Calculated properties

When Cs1 F6 K1 Si1 in F-43m is calculated with DFT (LDA), the energy of mixing from K2SiF6 and Cs2SiF6 in the Fm-3m structure is 27.27 meV/atom.